First-principles data

LDA gives NaLaSn2O6 in No. 123 (remark: doubtful: it includes the strain energy of another functional's geometry) an enthalpy of formation of -2.28 eV per atom.